Calculated properties

When C10H8Cl2CuN2 [P-1] is calculated with r²SCAN+rVV10, the effective density of valence states at 300 K is 2e+20 per cm³, the distance to the next valence band of its spin is 0.01 eV and the distance to the valence top of the other spin is 0.26 eV.

We ran r²SCAN+SOC on MgBe2H6 [Ibam] and found that its valence spin splitting is 0.00 meV, its valence spin splitting coefficient α is 0.00 eV Å, its conduction spin splitting is 0.00 meV and its conduction spin splitting coefficient α is 0.00 eV Å.

We ran r²SCAN on PdAu2Ga6 [Immm] and found that its states at Fermi level with spin-orbit coupling is 0.36 per eV per atom.

When recoil-free γ-ray resonance absorption by ruthenium-99 in NbRuTe [R-3m] is calculated with r²SCAN+rVV10, the isomer shift against Ru metal (Ru) is -0.02 mm/s, the quadrupole coupling (Ru) is 1.07 mm/s, the field gradient Vzz (Ru) is 13.8 ×10²¹ V/m² and the field gradient's asymmetry (Ru) is 0.00.